Simulation summary

compound & space group & system & theory & binding energy of the lowest direct exciton [eV] & energy of the lowest bright exciton [eV] & refractive index at 589 nm with excitons \\
\hline
triclinic C₈H₆Cl₄ & P1̄, no. 2 & constrained to the C₈H₆Br₄ lattice & HSE06+BSE & 1.785 & 3.493 & 1.849 \\